compound & space group & method & result \\
\hline
MnAuAl & P4/mmm & r²SCAN & Bader volume averaged over Mn sites 13.9 Å3; Bader volume averaged over Au sites 22.7 Å3; Bader volume averaged over Al sites 9.6 Å3 \\
PaSnN & P4/nmm, tetragonal & r²SCAN & Bader volume averaged over Pa sites 19.6 Å3; Bader volume averaged over Sn sites 28.9 Å3; Bader volume averaged over N sites 12.5 Å3 \\
AgGeTeS & Cm & r²SCAN+rVV10 & Bader volume averaged over Ag sites 21.4 Å3; Bader volume averaged over Ge sites 19.1 Å3; Bader volume averaged over Te sites 33.7 Å3; Bader volume averaged over S sites 25.4 Å3 \\
SrNiIrO6 & P312 & r²SCAN+U & Bader volume averaged over Sr sites 17.5 Å3; Bader volume averaged over Ni sites 6.6 Å3; Bader volume averaged over Ir sites 10.8 Å3; Bader volume averaged over O sites 13.8 Å3 \\
Ba5Te4Se & Immm & r²SCAN+rVV10 & Bader volume averaged over Ba sites 29.6 Å3; Bader volume averaged over Te sites 55.5 Å3; Bader volume averaged over Se sites 47.3 Å3 \\
Fr$_{2}$GeP$_{2}$ & Ibam, orthorhombic & r²SCAN+rVV10 & Bader volume averaged over Fr sites 43.7 Å3; Bader volume averaged over Ge sites 16.0 Å3; Bader volume averaged over P sites 35.8 Å3 \\
MgMnPt$_{2}$ & P4/mmm, tetragonal & r²SCAN & Bader volume averaged over Mg sites 5.0 Å3; Bader volume averaged over Mn sites 10.9 Å3; Bader volume averaged over Pt sites 22.4 Å3 \\
Sc3NiPt2 & P4/mmm & r²SCAN & Bader volume averaged over Sc sites 10.3 Å3; Bader volume averaged over Ni sites 20.7 Å3; Bader volume averaged over Pt sites 25.2 Å3 \\
RbTl2HgBr5 & I4/mcm & r²SCAN+rVV10 & Bader volume averaged over Rb sites 28.3 Å3; Bader volume averaged over Tl sites 29.5 Å3; Bader volume averaged over Hg sites 24.5 Å3; Bader volume averaged over Br sites 36.1 Å3 \\
NaSr$_{2}$ & I4/mmm, tetragonal & r²SCAN & Bader volume averaged over Na sites 23.9 Å3; Bader volume averaged over Sr sites 63.3 Å3 \\
RbNdSe$_{2}$ & R$\bar{3}$m, rhombohedral & r²SCAN+rVV10 & Bader volume averaged over Rb sites 28.6 Å3; Bader volume averaged over Nd sites 20.2 Å3; Bader volume averaged over Se sites 40.0 Å3 \\
La$_{3}$CuO & Pnma, orthorhombic & r²SCAN & Bader volume averaged over La sites 26.7 Å3; Bader volume averaged over Cu sites 28.5 Å3; Bader volume averaged over O sites 13.5 Å3 \\
Mg$_{3}$VIr$_{4}$ & P4/mmm, tetragonal & r²SCAN & Bader volume averaged over Mg sites 4.7 Å3; Bader volume averaged over V sites 8.6 Å3; Bader volume averaged over Ir sites 23.2 Å3 \\
Pd2AuZn6 & P-62m & r²SCAN & Bader volume averaged over Pd sites 17.7 Å3; Bader volume averaged over Au sites 20.1 Å3; Bader volume averaged over Zn sites 12.8 Å3 \\
hollandite-type KRu$_{4}$O$_{8}$ & - & r²SCAN & Bader volume averaged over K sites 18.3 Å3; Bader volume averaged over Ru sites 11.1 Å3; Bader volume averaged over O sites 11.4 Å3 \\
Y$_{5}$GaS$_{9}$ & P$\bar{1}$, triclinic & r²SCAN+rVV10 & Bader volume averaged over Y sites 14.4 Å3; Bader volume averaged over Ga sites 13.1 Å3; Bader volume averaged over S sites 32.6 Å3 \\
Ba3SnBr2 & Immm & r²SCAN+rVV10 & Bader volume averaged over Ba sites 31.8 Å3; Bader volume averaged over Sn sites 62.6 Å3; Bader volume averaged over Br sites 42.6 Å3 \\
CsK$_{3}$Mg$_{2}$Sn$_{2}$ & Pm, monoclinic & r²SCAN & Bader volume averaged over Cs sites 44.5 Å3; Bader volume averaged over K sites 27.7 Å3; Bader volume averaged over Mg sites 20.1 Å3; Bader volume averaged over Sn sites 82.4 Å3 \\
C$_{10}$H$_{24}$Mn$_{2}$O$_{14}$ & P$\bar{1}$, triclinic & r²SCAN+rVV10 & Bader volume averaged over Mn sites 10.5 Å3; Bader volume averaged over H sites 3.9 Å3; Bader volume averaged over C sites 7.0 Å3; Bader volume averaged over O sites 16.8 Å3 \\
TiNbMn & I4mm, tetragonal & r²SCAN & Bader volume averaged over Ti sites 11.1 Å3; Bader volume averaged over Nb sites 17.7 Å3; Bader volume averaged over Mn sites 15.9 Å3 \\
BeSnCl$_{4}$ & Pmn2$_{1}$, orthorhombic & r²SCAN+rVV10 & Bader volume averaged over Be sites 1.8 Å3; Bader volume averaged over Sn sites 24.1 Å3; Bader volume averaged over Cl sites 31.2 Å3 \\
Ba$_{2}$AlIr$_{3}$O$_{12}$ & R$\bar{3}$m, rhombohedral & r²SCAN & Bader volume averaged over Ba sites 27.2 Å3; Bader volume averaged over Al sites 3.0 Å3; Bader volume averaged over Ir sites 10.8 Å3; Bader volume averaged over O sites 13.0 Å3 \\
Ho$_{2}$Co$_{7}$B$_{3}$ & P6/mmm, hexagonal & r²SCAN & Bader volume averaged over Ho sites 14.1 Å3; Bader volume averaged over Co sites 11.9 Å3; Bader volume averaged over B sites 8.3 Å3 \\
Hf$_{2}$Fe$_{2}$Ir$_{2}$GaAl & P$\bar{4}$m2, tetragonal & r²SCAN & Bader volume averaged over Hf sites 11.8 Å3; Bader volume averaged over Fe sites 13.7 Å3; Bader volume averaged over Ir sites 23.5 Å3; Bader volume averaged over Ga sites 12.2 Å3; Bader volume averaged over Al sites 6.0 Å3 \\
K$_{2}$TeBr$_{2}$Cl$_{4}$ & I4/m, tetragonal & r²SCAN+rVV10 & Bader volume averaged over K sites 22.4 Å3; Bader volume averaged over Te sites 17.6 Å3; Bader volume averaged over Br sites 38.3 Å3; Bader volume averaged over Cl sites 31.8 Å3 \\
RhSbTe & P213 & r²SCAN & Bader volume averaged over Rh sites 18.7 Å3; Bader volume averaged over Sb sites 22.7 Å3; Bader volume averaged over Te sites 25.6 Å3 \\
Ag$_{5}$BiS$_{4}$ & Pmmn, orthorhombic & r²SCAN & Bader volume averaged over Ag sites 19.8 Å3; Bader volume averaged over Bi sites 23.6 Å3; Bader volume averaged over S sites 23.5 Å3 \\
Li$_{2}$Co$_{12}$P$_{7}$ & P$\bar{6}$, hexagonal & r²SCAN & Bader volume averaged over Li sites 3.3 Å3; Bader volume averaged over Co sites 10.4 Å3; Bader volume averaged over P sites 14.4 Å3 \\
Zr$_{2}$Ni$_{2}$Si$_{3}$ & Cmcm, orthorhombic & r²SCAN & Bader volume averaged over Zr sites 13.6 Å3; Bader volume averaged over Ni sites 13.0 Å3; Bader volume averaged over Si sites 16.4 Å3 \\
Ca$_{2}$NiCu$_{3}$Ga$_{4}$ & P$\bar{4}$m2, tetragonal & r²SCAN & Bader volume averaged over Ca sites 13.7 Å3; Bader volume averaged over Ni sites 16.7 Å3; Bader volume averaged over Cu sites 17.7 Å3; Bader volume averaged over Ga sites 18.6 Å3 \\
Cr$_{6}$CN$_{3}$ & R3, rhombohedral & r²SCAN & Bader volume averaged over Cr sites 9.8 Å3; Bader volume averaged over C sites 10.2 Å3; Bader volume averaged over N sites 9.4 Å3 \\
Ce2ScB6C3 & P6/mmm & r²SCAN & Bader volume averaged over Ce sites 17.2 Å3; Bader volume averaged over Sc sites 9.9 Å3; Bader volume averaged over B sites 8.0 Å3; Bader volume averaged over C sites 13.4 Å3 \\